Within r2SCAN, MoWY₂C₃ (Cm, monoclinic) is found to have an electrons per atom (filled shells, Y 4d) of 2.0, an electrons per atom (filled shells, W 5d) of 4.7, an electrons per atom (filled shells, Mo 4d) of 5.0, a band centre from the Fermi level (filled shells, Mo 4d) of -3.33 eV, an electrons per atom (filled shells, C 2p) of 3.2 and a band centre from the Fermi level (filled shells, C 2p) of -3.84 eV.

Within r2SCAN, InZnRhNi (Pmmm, orthorhombic) is found to have an electrons per atom (filled shells, In 5s) of 1.2, a band centre from the Fermi level (filled shells, In 5s) of -6.86 eV, an electrons per atom (filled shells, In 5p) of 2.5 and a band centre from the Fermi level (filled shells, In 5p) of -4.12 eV.